Compound & Space group & System & Theory & Result \\
\hline
tetragonal ScRh$_{3}$B & I4mm & no spin & r2SCAN & density 8.81 g/cm3; cohesive energy per atom 6.01 eV per atom; density of states at the Fermi energy 0.99 per eV per atom \\
hexagonal Zr$_{5}$GaAl$_{3}$ & P6$_{3}$/mcm & - & r2SCAN & density 5.62 g/cm3; ΔE vs. competing phases 65 meV per atom; cohesive energy per atom 5.17 eV per atom; density of states at the Fermi energy 1.00 per eV per atom \\
MnAsO4 & C2/c & - & r2SCAN+U & density 4.54 g/cm3; ΔE vs. competing phases 4 meV per atom \\
Heusler Co$_{2}$MnSn & - & - & PBE & density 9.02 g/cm3; cohesive energy per atom 4.36 eV per atom; density of states at the Fermi energy 0.34 per eV per atom \\
rhombohedral CsAgF$_{6}$ & R$\bar{3}$m & - & r2SCAN & density 4.04 g/cm3; ΔE vs. competing phases -35 meV per atom; cohesive energy per atom 2.63 eV per atom \\
orthorhombic Sr$_{2}$ScOsO$_{6}$ & Cmc2$_{1}$ & - & r2SCAN & density 6.58 g/cm3; ΔE vs. competing phases 27 meV per atom; cohesive energy per atom 6.04 eV per atom \\
orthorhombic CuHgSbTeSe$_{2}$ & Cmc2$_{1}$ & - & r2SCAN+rVV10 & density 6.90 g/cm3; cohesive energy per atom 2.74 eV per atom \\
cubic ordered Na$_{0.5}$Li$_{0.5}$F & Fd$\bar{3}$m & - & r2SCAN & density 2.82 g/cm3; ΔE vs. competing phases 41 meV per atom; cohesive energy per atom 4.12 eV per atom \\
orthorhombic HgPt(CN)$_{2}$ & Aem2 & - & r2SCAN+rVV10 & density 6.34 g/cm3; ΔE vs. competing phases 280 meV per atom; cohesive energy per atom 5.08 eV per atom \\
K2CuSb & Cmcm & - & r2SCAN+rVV10 & density 3.45 g/cm3; ΔE vs. competing phases 30 meV per atom; cohesive energy per atom 2.58 eV per atom \\
monoclinic Cs$_{2}$KCo$_{2}$O$_{5}$ & Cm & - & r2SCAN+U & density 3.59 g/cm3; ΔE vs. competing phases 43 meV per atom \\
orthorhombic MnBrCl & Pmn2$_{1}$ & - & r2SCAN+U+rVV10 & density 3.89 g/cm3; ΔE vs. competing phases 31 meV per atom \\